| Crystal | Symmetry | System | Theory | Remark | Result |
|---|---|---|---|---|---|
| substitutional tungsten on the indium site with additional hydrogen in the vicinity of the amorphous Al₂O₃/bixbyite In₂O₃(001) interface | - | in bixbyite In₂O₃, 3.7 Å from interface 1 | r2SCAN | one site in one model; the passivant doesn't stay bonded at the defect; not checked against measurements | binding energy with respect to atomic H (positive = exothermic binding), q = +3 → +3 2.04 eV; binding energy with respect to atomic H (positive = exothermic binding), q = +2 → +2 1.67 eV; binding energy with respect to free atomic hydrogen (positive if bound) for EF at the valence band edge of bixbyite-type In₂O₃ 3.52 eV; H removal energy referenced to the free atom at EF = (Ec + Ev)/2 of bixbyite In₂O₃ (positive if bound) 2.69 eV; H binding energy Eb (free-atom reference, positive if bound, EF at the bixbyite In₂O₃ CBM) 2.04 eV |
| the gas-phase dissociation CF2I2⁺ (rearranged) → CFI2 + F⁺ | - | - | ωB97M-V//ωB97X-D3(BJ) | not checked against measurements | dissociation energy at 0 K 12.68 eV |
| the second transition state in the aqueous cleavage of the Si-N bond of Si(OSi(OH)3)(OH)2-NHSiH3 (a cluster model of nitride with silica on it) by water | - | 3 further explicit waters, in pure water, associative path; at this point: 2 H transfers | ωB97M-V/SMD//B3LYP-D4 | - | Wiberg index of the scissile Si–N bond to the leaving group 0.43; q_IAO(central Si) 1.86 e; leaving-nitrogen IAO charge -0.94 e |
| GaN (space group P6_3mc) doped with 9.2×10²⁰ cm⁻³ of Si replacing 2.08% of the Ga atoms | - | periodic dopants in the neutral charge state, lattice vectors of the r2SCAN-relaxed undoped host, spin-orbit effects omitted | LAK on r²SCAN geometries | not checked against measurements | dopant scattering strength for electrons 1.21 eV from the band edge at scattering vector 0.61 Å⁻¹, as rms matrix element times cell volume 23 eV Å³ |
| single gas-phase pair of neutral Ar and Rh atoms | - | lowest state found, head-on (180° c.m. scattering), c.m. energies | scalar-relativistic LDA | not checked against measurements | minimum internuclear distance at a collision energy of 1 eV 1.854 Å; minimum internuclear distance at a collision energy of 3 eV 1.724 Å; minimum internuclear distance at a collision energy of 10 eV 1.516 Å; minimum internuclear distance at a collision energy of 30 eV 1.283 Å; minimum internuclear distance at a collision energy of 100 eV 1.018 Å; minimum internuclear distance at a collision energy of 300 eV 0.798 Å |
| clean (101̄0)-oriented slab of wurtzite ZnO | - | reaction Zn* + 2 HCl(g) + 2 CO(g) → Zn vacancy holding 2 H + ZnCl2(CO)2(g) at a top Zn atom (originally bonded to 3 O), cell area 1.34 nm² | ωB97M-V//r²SCAN+rVV10 | not checked against measurements | overall energy of reaction per atom etched -1.50 eV |
| hydroxylated monoclinic HfO2(-111), with 2.3 terminal OH and 2.3 bridging OH per nm² | - | F atom (bonded to W; F-W 1.84 Å; one of 2 alike) of intact adsorbed WF6, coverage 0.76 per nm² | PBEsol ΔSCF on r²SCAN+rVV10 geometries | its lab check passed, but had no case like this | F 1s binding energy (referenced to the vacuum level of the adsorbate-free surface, calibrated to one measured line) 690.32 eV |
| TS1 structure for attack of HF on InCl₂(H₂O)-NH₂ (a molecular model of InN) leading to In–N cleavage in water | - | 3 further explicit waters, etchant at 1 mol/L, a path on which the metal first binds the new group; at this point: In-F forms | ωB97M-V/SMD//B3LYP-D4 | - | Wiberg index of the scissile In–N bond to the leaving group 0.41; q_IAO(central In) 1.34 e; leaving-nitrogen IAO charge -0.82 e; WBI of the forming In–F bond 0.07 |
| gaseous ZrI3 | - | name: zirconium triiodide | ωB97X-D3(BJ) | - | q_Hirshfeld(Zr) 0.36 e; per-atom I Hirshfeld charge -0.12 e; integrated spin density on the Zr atom (Hirshfeld partitioning) 0.96; Hirshfeld spin density on each iodine atom 0.01 |
| amorphous SiO₂ after drying, with 1.4 free OH/nm² and exposed, strained Si centers | - | Cl atom (bonded to Si of the surface) of reacted HfCl4 (split into Cl3Hf (on O) and Cl (on Si)), θ = 0.69 nm⁻² | r²SCAN+rVV10 | one small patch, and a learned potential made the glass; the surface is metastable, as it has a lower form; other products may be lower | interatomic distance of the Cl-Si bond (adsorbate to substrate) 2.03 Å; Δz above the uppermost heavy atom of the adsorbate-free surface 0.3 Å |
| the gas-phase reaction [Cd(OtBu)2]2 → 2 Cd(OtBu)2 | - | - | a collision-limit estimate on ωB97M(2)//PBE0-D3(BJ) | not checked against measurements | log10(k∞,max/s⁻¹) at 200 °C 1.6; log10(k∞,max/s⁻¹) at 300 °C 5.0; log10(k∞,max/s⁻¹) at 400 °C 7.3 |
| bare Ru(0001) vs. methylated a-SiO₂ as a SiOCH model (2.8 nm⁻² Si-CH₃, 1.4 nm⁻² OH) | - | initial uptake of bis(ethylcyclopentadienyl)ruthenium after the inhibitor C6H6 (100 Pa; a full layer wherever it stays), partial pressure of the precursor: 10 Pa | transition-state theory on optB88-vdW//r²SCAN+rVV10 (no better than guessing on published processes) | r2SCAN+rVV10 missed its lab check on sticking probabilities; first steps on ideal surfaces, not a film's selectivity; one patch of a glass that a learned potential made; the limits are for a further step that takes 1 s or no time; the slab may have a lower form; this approach missed its lab check on selectivity; uptake on Ru(0001) is rough; uptake on SiOCH may be too high | lower limit of log10 of the uptake-rate ratio Ru(0001)/SiOCH at 150 °C 3.5; upper estimate of log10 of the uptake rate on Ru(0001) relative to SiOCH at 150 °C 7.2 |
| reaction cyclo[CH2CHCHCHCHCH]* → C6H6* + H* on Si-terminated hexagonal MoSi2(10-11) | - | - | optB88-vdW//rev-vdW-DF2 | not checked against measurements | ΔE_rxn (species adsorbed separately) -0.50 eV |
| single gas-phase pair of neutral H and Nb atoms | - | lowest electronic state found, unrestricted calculation | scalar-relativistic r²SCAN | - | ⟨S²⟩(R = 1.2 Å) 6.00; ⟨S²⟩(R = 1.3 Å) 6.01; ⟨S²⟩(R = 1.4 Å) 6.01 |
| gas-phase dissociative ionization e⁻ + ZrCl4(NHMe2) → ZrCl3(NHMe2) + Cl⁺ + 2 e⁻ | - | - | r²SCAN-D4//ωB97X-D3(BJ) | not checked against measurements | minimum energy thermochemically required for the reaction at 0 K 17.78 eV |
| a Si vacancy near the interface of SiO2 on Si0.75Ge0.25(001) strained to Si | - | 2.0 Å into the Si0.75Ge0.25 from interface 2, at a site bonded to 4 Si, Fermi level at the VBM of Si0.75Ge0.25, against Si | HSE06 | one site in one model; a nearby site is lower; a lower state of another sort isn't counted; includes a wider rearrangement of the stack; the carrier is trapped on other atoms nearby; not converged with the cell's size; not checked against measurements | defect formation energy in charge state +1 3.56 eV |
| gas-phase reaction SnCl3(acac) → SnCl2(acac) + Cl | - | acac: acetylacetonato | a collision-limit estimate on ωB97M-V//PBE0-D3(BJ) | not checked against measurements | log10(k∞,max/s⁻¹) at 200 °C -20.8; log10(k∞,max/s⁻¹) at 300 °C -14.2; log10(k∞,max/s⁻¹) at 400 °C -9.5 |
| orthorhombic Ni₅Al₃ | Cmmm, no. 65 | Cl interstitial (Clᵢ), in the setting with a < b | LAK + defect scattering theory | not checked against measurements; a host atom left its site as it relaxed | orientationally averaged specific residual resistivity (dilute limit) 38.9 μΩ cm per at.% |
| gas-phase dissociative ionization e⁻ + tBuNH2 → CH3C(CH2)(CH3)NH2⁺ (rearranged) + H + 2 e⁻ | - | parent molecule: tert-butylamine | B2GP-PLYP-D3(BJ)//ωB97X-D3(BJ) | this method's mean absolute error is over its lab check's limit | minimum energy thermochemically required for the reaction at 0 K 9.07 eV |
| a-InGaZnO₄ (low density, 5.53 g/cc) | - | In atom (with a share of the trapped electrons; neighbours O at 2.10, 2.18, 2.34 and 2.35 Å; nearest metal In at 3.03 Å; 3.65 Å from the defect) at interstitial H (charge -1; as a hydroxyl; nearest metals Ga at 2.4 Å, In at 2.8 Å, In at 2.8 Å, Ga at 2.9 Å and Zn at 2.9 Å) | LAK on r²SCAN geometries | such values missed their lab check, which had only other elements; a learned potential made the glass; it may ionize in a larger cell; metals trap two of the electrons, and in HSE06 such forms are almost never as stable as charge +1; includes a lasting rearrangement of the glass | C_Q(¹¹⁵In) -362 MHz; η (EFG) 0.11 |
| Ag at the Σ5 (210)[001] symmetric tilt grain boundary in fcc Rh | - | substituting for Rh, 1.24 solute atoms per nm² | r2SCAN | - | shortest Ag–Rh interatomic distance 2.83 Å; Bader charge on the silver solute 0.07 e; increase in normal expansion over the pure, solute-free grain boundary 0.03 Å |
| clean Si0.5Ge0.5(001)-2×1, strained to the lattice of Si (−2.0%) | - | reaction Ge (adatom) + Si (top layer) → Ge (top layer) + Si (adatom) (an adatom's exchange into the top layer), 2.36 nm² cell | transition-state theory on r²SCAN+rVV10 | not checked against measurements; one random arrangement of the alloy | common logarithm of the reaction rate constant over the barrier (s⁻¹) at T = 400 °C 4.4; common logarithm of the reaction rate constant over the barrier (s⁻¹) at T = 600 °C 6.3; common logarithm of the reaction rate constant over the barrier (s⁻¹) at T = 800 °C 7.6; common logarithm of the reaction rate constant over the barrier (s⁻¹) at T = 1000 °C 8.5 |
| P21/c-phase Hf₀.₅Zr₀.₅O₂ with 6.25% of cation sites Y, 6.25% of cation sites Sc and 3.12% of O sites vacant to compensate charge | - | 0 GPa, Hf₁₄Zr₁₄Y₂Sc₂O₆₂ quasirandom supercell, single configuration | HSE06 on r²SCAN+rVV10 geometries | not checked against measurements; the polar phase is strongly distorted | E − E_Pca2_1 -49.8 meV per formula unit |
| extra Cd atom in organosilicate glass (SiCOH), CH₂ bridge fraction 25% | - | charge state 0, averaged over the lowest-energy site in each cell | r2SCAN | this method missed its lab check; the glass is a bond-switching model | NN distance around Cd 3.26 Å |
| the gas-phase dissociative electron attachment e⁻ + HfCl(OMe)2 → HfCl(OMe) + OCH3⁻ | - | - | ωB97M-V//ωB97X-D3(BJ) | not checked against measurements; the spin-orbit correction may lower a closed shell slightly too much | minimum energy thermochemically required for the reaction at 0 K 3.43 eV |
| amorphous oxide with a metal composition of In:Ga:Zn = 3:2:1 | - | O atom (bonded to 2 In and 1 Ga; 3.31 Å from the defect) at an O vacancy (charge 0; the missing O was bonded to 3 In and 1 Ga; nearest metals In at 1.4 Å, Ga at 2.1 Å, In at 2.3 Å, In at 2.6 Å and Zn at 3.3 Å) | r2SCAN | such values missed their lab check; a learned potential made the glass; it may ionize in a larger cell | ¹⁷O QCC (C_Q) 5.58 MHz; η (EFG) 0.41 |
| chlorine solute at the Σ11[11̄0](113) symmetrical tilt grain boundary in face-centered cubic copper | - | 0.85 nm² per solute atom | r2SCAN | not checked against measurements | surface binding energy of the solute relative to a substitutional site in bulk Cu, negative for binding, at the most stable site on either fracture surface -4.12 eV |
| SiH2Cl adsorbed on Si-terminated CoSi2(111) precovered with 4.0 (Cp) per nm² | - | A = 1.49 nm² | rev-vdW-DF2 | this method missed its lab check on clean surfaces; the surface itself rearranges; the clean surface's cell may differ in width | shift in adsorption energy vs. the clean surface (positive if weaker) 0.45 eV |
| amorphous oxide with a metal composition of In:Ga:Zn = 1:3:6 | - | Ga atom (bonded to 4 O; 3.39 Å from the defect) at interstitial H (charge -1; as H on metal; nearest metals Zn at 1.6 Å, Zn at 1.6 Å, In at 2.7 Å, Zn at 3.1 Å and Zn at 3.2 Å) | LAK on r²SCAN geometries | such values missed their lab check; a learned potential made the glass; usually not the lowest form at this charge; includes a lasting rearrangement of the glass | ⁷¹Ga quadrupolar coupling constant C_Q 8.7 MHz |
| organosilicate glass (SiCOH) with one methyl group to each Si (modelled as Si22C22O33H66) | - | reaction Si-CH3 + HF → Si-F + CH4 of one molecule with one Si-CH3 bond, at one 1.85 Å bond picked for a low transition state, with the attacked Si bonded to 2 O and 2 C, and the leaving C to 3 H and 1 Si at angles of 111°, 111° and 113° to the bond | PBE0-D3(BJ) on r²SCAN+rVV10 geometries | barely checked against measurements; the glass is a bond-switching model; probably about 0.2 eV too low, to judge by coupled cluster on molecules | E(TS) − E(free molecule) − E(empty glass) 1.41 eV; transition-state energy above the molecule's lowest state beside the bond 1.83 eV |
| tetragonal Ta₃P | P4₂/nbc, no. 133 | - | r²SCAN+rVV10//rev-vdW-DF2 | not checked against measurements | formation energy (from solid Ta and black phosphorus) -0.68 eV/atom |
| 2H-WSe₂ | - | F substituting for Se (FSe) | r²SCAN+rVV10 with HSE06 band edges | this method missed its lab check on levels | E_ZPL (hole capture, initial charge 0) 0.86 eV; Franck-Condon shift dFC for capture of a hole by a center of charge 0 0.42 eV; mean phonon energy ħω for hole capture at q = 0 19 meV; lower-bound estimate of the Huang–Rhys parameter S for hole trapping in charge state 0 22.2; classical barrier for nonradiative hole capture in charge state 0 0.11 eV; photoluminescence linewidth at 300 K for recombination of a valence-band hole with the defect in charge state 0 0.35 eV |